Simulation summary

ZrCuIn [F-43m] by DFT-r2SCAN => bulk modulus B 110 GPa
Sc$_4$Pd$_3$Ga$_{16}$ [P4/mmm] by DFT-r2SCAN => resistivity–mean free path product along the worst axis 42.5 ×10⁻¹⁶ Ω m²
LiPuBr$_5$ [C2/c] by r²SCAN+U => energy separation between the spin-up and spin-down valence band maxima 0.14 eV, conduction band edge splitting ΔE$_c$ between spin channels 1.26 eV
MnPd$_6$Pt$_2$ [C2/m] by DFT-r2SCAN => V$_{zz}$(Mn) 1.22 ×10²¹ V/m², (V$_{xx}$ − V$_{yy}$)/V$_{zz}$ at the Mn site 0.20, absolute value of eQV_zz/h at the manganese nucleus 9.77 MHz, maximum manganese nuclear quadrupole resonance (NQR) frequency 2.91 MHz
TiMo$_3$B$_4$ [Amm2] by DFT-r2SCAN => g(E$_F$) 0.45 per eV per atom
C$_7$H$_7$CuINO$_2$ [P2$_1$/c] by r²SCAN+rVV10 => stiffness matrix element C$_{46}$ -1.2 GPa
ScIr2Si2 [P4/nmm] by DFT-r2SCAN => V$_{zz}$(Sc) 1.98 ×10²¹ V/m², (V$_{xx}$ − V$_{yy}$)/V$_{zz}$ at the Sc site 0.00, absolute value of eQV_zz/h at the scandium nucleus 10.5 MHz, maximum scandium nuclear quadrupole resonance (NQR) frequency 2.26 MHz
TiNiRhGe [I-4m2] by DFT-r2SCAN => mean imaginary part of the interband dielectric function from 800 to 2500 nm 31
SmNiGe2 [Cmcm] by DFT-r2SCAN => partial DOS of Sm 5d states at E$_F$ per eV and Sm atom 0.49, partial DOS of Ni 3d states at E$_F$ per eV and Ni atom 0.49, partial DOS of Ge 4s states at E$_F$ per eV and Ge atom 0.053, partial DOS of Ge 4p states at E$_F$ per eV and Ge atom 0.23
MgTa$_2$(P$_2$O$_7$)$_3$ [P2$_1$/c] by DFT-r2SCAN => splitting of the top two valence bands 0.00 eV
Ni$_6$AlSi [P4/mmm] by DFT-r2SCAN => lightness (L*) 86, a* coordinate in CIELAB color space -1, CIE b* 2, chroma in the CIE L*a*b* colour space 3
KVMo$_2$O$_8$ [C2/c] by r²SCAN+U => formation energy from the elements -2.17 eV per atom